[optB88-vdW] Nb2TiC3 in C2/m, neutral C-site vacancy (VC) (site 1 of 2), relative to the pure elements, supercell of 36 atoms (remark: doubtful: it includes the strain energy of another functional's geometry): defect formation energy = 0.5 eV
[DFT-HSE06] La5GeSe4 in I4/m, neutral La vacancy (next to 1 Ge and 5 Se), 30-atom cell, from the pure elements (remark: doubtful: it includes the strain energy of another functional's geometry): defect formation energy = 2.7 eV
[DFT-PBEsol] Ca2GaAl in Cmcm, neutral Ga-on-Al antisite, 32-atom cell, from the pure elements: defect formation energy = -0.2 eV
[DFT-PBEsol] Sc7NiI12 in R-3, neutral Sc vacancy (10-fold site), 40-atom cell, from the pure elements: defect formation energy = 2.2 eV
[TM] In4AsSb3 in I-42m, neutral As-on-Sb antisite (site 1 of 2), 32-atom cell, from the pure elements (remark: doubtful: it includes the strain energy of another functional's geometry): defect formation energy = -0.1 eV
[PET-MAD-S 1.6 (machine-learned potential)] Ba2SrPd9 in C2/m, neutral Sr self-interstitial (Sr_{i}), relative to the pure elements, supercell of 36 atoms: defect formation energy = 1.4 eV
[r2SCAN+SOC] Y5ScCu4 in P4/mmm, neutral Cu-site vacancy (VCu) (site 1 of 2), relative to the pure elements, supercell of 40 atoms (remark: doubtful: it includes the strain energy of another functional's geometry): defect formation energy = 1.1 eV
[PET-OMat-S (machine-learned potential)] Ta6MoC7 in C2/m, neutral C vacancy (site 3 of 4), 42-atom cell, from the pure elements: defect formation energy = 0.0 eV
[vdW-DF2] Ba6PtAu2Zn in R3, neutral antisite Zn on the Au sublattice (ZnAu) (next to 1 Zn), relative to the pure elements, supercell of 30 atoms (remark: doubtful: it includes the strain energy of another functional's geometry): defect formation energy = 1.5 eV
[MACE-MPA-0 (machine-learned potential)] Cu3GeTe4 in I-42m, neutral Cu vacancy (site 1 of 2), 32-atom cell, from the pure elements: defect formation energy = 0.6 eV
[DFT (LDA)] Ba5Bi3O in Fmmm, neutral Ba-site vacancy (VBa) (12-fold site), relative to the pure elements, supercell of 36 atoms (remark: doubtful: it includes the strain energy of another functional's geometry): defect formation energy = 2.9 eV
[DFT-HSE06] SrPd4In in F-43m, neutral antisite Pd on the Sr sublattice (PdSr), relative to the pure elements, supercell of 24 atoms (remark: doubtful: it includes the strain energy of another functional's geometry): defect formation energy = 2.2 eV
[DFT-HSE06] La2Pt8P in Cm, neutral antisite La on the Pt sublattice (LaPt) (site 2 of 5), relative to the pure elements, supercell of 33 atoms (remark: doubtful: it includes the strain energy of another functional's geometry): defect formation energy = 2.4 eV
[HSE06+D3(BJ)] ScSbSeTe2 in C2/m, neutral Te-site vacancy (VTe) (next to 3 Sb), relative to the pure elements, supercell of 30 atoms (remark: doubtful: it includes the strain energy of another functional's geometry): defect formation energy = 2.0 eV
[DFT-r2SCAN] Ti2GaC in R-3m, neutral Ga-site vacancy (VGa), relative to the pure elements, supercell of 64 atoms: defect formation energy = 2.2 eV
[MS1] Ba2F2BrI in P4mm, neutral Br-site vacancy (VBr), relative to the pure elements, supercell of 24 atoms (remark: doubtful: it includes the strain energy of another functional's geometry): defect formation energy = 4.1 eV